Simulation summary

Co3Cu3Al2 in Amm2 by r²SCAN → computed E_g 0.00 eV
ZrVS2Se2 in C2/m, No. 12 by r²SCAN+D3(BJ) → computed E_g 0.00 eV
Ag4Au5Zn intermetallic in P2/m, No. 10, +1% axial strain along [100] at fixed cross-section by MGGAC → computed E_g 0.00 eV
CsSnS3 in P-1 by HSE06 → computed E_g 2.82 eV [experiment: band gap = 2.44 eV (triclinic)]
ordered AlP0.125As0.625Sb0.25 in R3m, No. 160, (11-20) in-plane biaxial strain of +0.5% by HSE06 → computed E_g 1.10 eV
C2N2S2Se in Pnma, No. 62, at 1 GPa by evGW0@PBEsol → computed E_g 4.05 eV
HfNbZn6 intermetallic in P4/mmm, No. 123 by r²SCAN+rVV10 → computed E_g 0.00 eV
barium copper oxide (BaCu2O2) in I41/amd, No. 141, under uniaxial strain of +2% in the [100] direction by HSE06 → computed E_g 2.59 eV
cubic perovskite NbKO3, under uniaxial strain of +2% in the [001] direction by rSCAN → computed E_g 1.88 eV
francium bismuth antimonide (Fr9Bi2Sb) in Immm, No. 71 by mBEEF → computed E_g 0.27 eV
rubidium sodium thallium iodide (RbNa2Tl3I6) in C2/m, No. 12 by DD-r²SCANH → computed E_g 4.44 eV
Ba2CuO2F2 in I4/mmm, at 8 GPa by HSE06 → computed E_g 0.00 eV
ordered Ge0.2Sn0.8S1.4Se0.6 in P3m1, No. 156 by LDA (remark: doubtful: the gap is so narrow that the bands may be crossed or inverted) → computed E_g 0.03 eV
XeF4 in I4/m, at 2 GPa by evGW@r²SCAN → computed E_g 8.28 eV
Rb2KNb3O9 in P3m1, at 12 GPa by revPBE0 → computed E_g 4.22 eV
silver scandium aluminum selenide (AgSc4AlSe8) in P-42m, No. 111, under uniaxial strain of -2.4% in the [100] direction by DD-r²SCANH (remark: doubtful: the step to a band edge, which was taken from another method's bands, may not hold here) → computed E_g 2.88 eV